Formula & Space group & System & Theory & Remark & Result & measured \\
\hline
Bi4Gd2O9 & Ibam, #72 & - & r2SCAN & - & energy of formation -2.1 eV/atom & - \\
NaBeP & P63/mmc & - & r2SCAN+rVV10 & - & density 2.06 g/cm³; energy above competing phases -112 meV/atom; cohesive energy 3.44 eV/atom & - \\
(110)-oriented CuLa3O6 surface & P2/m, #10 & - & r2SCAN+U+rVV10 & - & surface energy 1.0 J/m2 & - \\
BaPbTe2 & Fd-3m, #227 & - & HSE06 & - & calculated least direct gap 2.55 eV & - \\
ZnIn2Se2S2 & F-43m & (100) surface & r2SCAN & may be polar & surface energy 0.5 J/m2 & - \\
Fe3Ge4Mn & R3, #146 & - & r2SCAN & - & shear modulus 59 GPa; Young's modulus 153 GPa & - \\
H6Na4Ru & P4/mnc, #128 & - & r2SCAN & - & density 2.27 g/cm³; energy above competing phases 15 meV/atom; cohesive energy 2.57 eV/atom & - \\
zinc silicon nitride & P-4m2, #115 & - & r2SCAN & - & bulk modulus 223 GPa & - \\
Ag8PbMg16ZnGa6S32 & P-42m & (110) surface & r2SCAN & - & surface energy 0.6 J/m2 & - \\
LiMgZn12AlGeF32 & P1 & - & derived from HSE06, and from the study of self-trapping (r2SCAN+rVV10, with the carrier's self-interaction removed), with any spin-orbit correction & - & calculated band gap, with any spin-orbit shift, less the depth of the self-trapped hole's level 1.57 eV & - \\
B12Nb11Re & Pm, #6 & - & r2SCAN & - & energy of formation -0.8 eV/atom & - \\
Co8LaNiSi4 & I4/mcm, #140 & - & r2SCAN & - & shear modulus 76 GPa; Young's modulus 202 GPa & - \\
IrO5Y & C2/c, #15 & - & r2SCAN & - & elongation of the equilibrium shape 1.45; flatness of the equilibrium shape 1.22; share of the equilibrium shape on its main form of face 48 %; mean surface energy of the equilibrium shape 0.63 J/m²; formation energy of a 5 nm particle -1.605 eV per atom; sphericity of the equilibrium shape 0.83 & - \\
NaCaPt6Ag2B2 & P6/mmm & - & r2SCAN & - & energy of formation -0.6 eV/atom & - \\
russellite BWO & - & - & r2SCAN & - & net moment 0.0 μB/atom & - \\
(012)-oriented La3NSb2 surface & Pnma, #62 & - & r2SCAN+rVV10 & - & surface energy 0.8 J/m2 & - \\
O9Sc4Sr3 & R3, #146 & compare: mixture & BEEF-vdW against the same mixture relaxed again & - & energy in BEEF-vdW above the mixture of its competing phases 20 meV per atom & - \\
tetraarsenic trisulfide & P2_1/m, #11 & - & r2SCAN+rVV10 & - & shear modulus 6 GPa; Young's modulus 16 GPa & - \\
Ag2CdGeS4 & Pmn21 & - & HSE06 & - & calculated least direct gap 1.79 eV & Ag2CdGeS4 (orthorhombic, Pna2_1, Pna21): band gap = 2.32 eV \\
GaPt2Y & P6_3/mmc, #194 & helium in an interstitial position & r2SCAN & - & change of the cell's net moment with one He atom added 0.00 μB & - \\
LaNi2P2 & I4/mmm, #139 & - & r2SCAN & - & bulk modulus 102 GPa & - \\
Mn2O12Si4Ti & P-1, #2 & - & r2SCAN+U+rVV10 & - & shear modulus 34 GPa; Young's modulus 89 GPa & - \\
(131)-oriented Al3W surface & C2/m, #12 & - & r2SCAN & - & work function 4.5 eV & - \\
(010)-oriented Mo2NdO8Rb surface & Pbcn, #60 & - & band alignment in G0W0 (on r2SCAN's bands) & 4f levels left out & ionisation energy by G0W0 at the most stable face 7.03 eV; electron affinity by G0W0 0.97 eV & - \\